Computed values

According to PBE0-D3(BJ)//ωB97X-D3(BJ), the gas-phase dissociative electron attachment e⁻ + IrMeF3 → IrMeF2⁻ + F (remark: not checked against measurements; a ground state's spin is unsure) has a 0 K thermochemical threshold energy of 0.67 eV.
At the r2SCAN-D4//ωB97X-D3(BJ) level, the dipolar dissociation (DD) channel e⁻ + SiOCl2 → O⁻ + [SiCl2]⁺ + e⁻ (gas phase) (remark: not checked against measurements) shows a 0 K thermochemical threshold energy of 13.46 eV.